Q: What does r2SCAN+rVV10 give for a P63/mmc Mg (0001)/Fm-3m YP (100) junction?
A: The work of separation is 0.949 J/m², the shortest distance across is 2.56 Å and the contact potential is -0.140 eV.

Task: estimate the r2SCAN+rVV10 result for a Fm-3m Au (100)/Pa-3 MgSe2 (100) junction (remark: this method failed a lab check: work of separation).
Answer: work of separation 0.922 J/m²

Task: estimate the r2SCAN+rVV10 result for an Aea2 Si2CN4 (100)/I4/mmm Sr4P2O (001) junction.
Answer: work of separation 1.02 J/m², shortest distance across 2.23 Å and interface dipole 0.885 eV

Task: estimate the r2SCAN+rVV10 with HSE06 band edges result for Fdd2 Ba3P4 (010)/Pmn21 Cu2MgSiS4 (010).
Answer: valence offset (film less substrate) 1.49 eV and conduction offset (film less substrate) -0.551 eV

Q: What does r2SCAN+rVV10 give for the WSi2N4/BiBrTe vdW heterojunction?
A: The binding energy is 14.7 meV/Å², the spacing is 3.52 Å and the interface dipole is -0.132 eV.

Q: What does r2SCAN+rVV10 give for R-3m NaHoS2(10-14) on I-42d CuInSe2(110)?
A: The work of separation is 0.569 J/m², the shortest distance across is 2.31 Å and the interface dipole is -1.17 eV.

Q: What does r2SCAN+rVV10 give for P4/nmm TaMoN(001) on Pm-3m Cu3Au(100)?
A: The work of separation is 2.08 J/m², the shortest distance across is 2.13 Å and the contact potential is -1.83 eV.

Q: What does a dielectric-dependent hybrid + spin-orbit coupling give for the β-AlGaO3/β-(Al0.75Ga0.25)2O3 interface on a (010) β-AlGaO3 substrate?
A: The electron barrier from the first layer into the second is 0.406 eV, the theoretical first layer's gap is 6.41 eV and the theoretical second layer's gap is 6.93 eV.

Q: What does r2SCAN meta-GGA give for IrTiGe (Pnma, #62)?
A: The density is 11.37 g/cm³, the energy above competing phases is -74 meV/atom, the cohesive energy is 6.01 eV/atom and the states at Fermi level is 0.77 per eV per atom.

Task: estimate the r2SCAN+rVV10 result for Fm-3m TiN(100) on F-43m Li2AgSb(110), fit 2.
Answer: shortest distance across 2.02 Å and interface dipole -1.07 eV

Task: estimate the r2SCAN+rVV10 with HSE06 band edges result for R-3 CaSnO3 (0001)/Fm-3m Li2Te (111).
Answer: valence offset (film less substrate) -2.75 eV and conduction offset (film less substrate) -0.866 eV

Task: estimate the r2SCAN+rVV10 with HSE06 band edges result for the Cu (001)–orthorhombic perovskite-type CaTiO3 (001) interface.
Answer: electron barrier 0.227 eV